First-principles data

Task: estimate the r2SCAN+rVV10 result for a PbTiO3(001) thin-film capacitor (polar tetragonal P4mm phase) with VN(001) electrodes at zero bias (short circuit) (17 cation planes thick, ending in TiO2, rock-salt VN strained to fit the film, abrupt single-domain model, planes counted from the interface that the polarization points away from) (remark: not checked against measurements; the electrode is strained by up to 5.3%).
Answer: out-of-plane polar shift between the cation and anion sublattices at cation layer 13 0.27 Å, out-of-plane polar shift between the cation and anion sublattices at cation layer 14 0.33 Å, out-of-plane polar shift between the cation and anion sublattices at cation layer 15 0.23 Å, out-of-plane polar shift between the cation and anion sublattices at cation layer 16 0.28 Å and out-of-plane polar shift between the cation and anion sublattices at cation layer 17 0.13 Å

Q: What does r2SCAN+rVV10 give for a shorted capacitor of tetragonal (P4mm) BaTiO3 (001) between Fe(001) electrodes (17 cation planes thick, ending in TiO2, bcc Fe strained to fit the film, abrupt single-domain model, planes counted from the interface that the polarization points away from) (remark: not checked against measurements)?
A: The out-of-plane polar shift between the cation and anion sublattices at cation layer 13 is 0.12 Å, the out-of-plane polar shift between the cation and anion sublattices at cation layer 14 is 0.10 Å, the out-of-plane polar shift between the cation and anion sublattices at cation layer 15 is 0.11 Å, the out-of-plane polar shift between the cation and anion sublattices at cation layer 16 is 0.10 Å and the out-of-plane polar shift between the cation and anion sublattices at cation layer 17 is 0.05 Å.